Computed values

Within DFT (PBEsol), Mg<sub>6</sub>S<sub>3</sub>SeTe<sub>2</sub> (Cm) is found to have a mean bond length between the Mg site and its 4 nearest neighbours of 2.585 Å. Mg2Ge2Sb3P (C2) was studied in r2SCAN meta-GGA, where its mean bond length between the Mg site and its 4 nearest neighbours equals 2.753 Å.